Calculated properties

compound, case, theory, remark, bulk-based ionization potential (IP) of the positive polar face [eV], bulk-referenced IP on the negative side of the polarization [eV]
polar o-phase (Pca21) Hf0.5Zr0.5O2 (111) film with 2 layers of metal ions and vacuum on both sides, "polar axis c, Hf and Zr in alternate planes, with 4 H2O taken up on each face per 45 Å² cell", HSE06 on r²SCAN+rVV10 geometries, this method missed its lab check; some molecules are loosely bound and turn easily; sensitive to the arrangement of H; the k-mesh can miss a band edge, 6.43, 6.81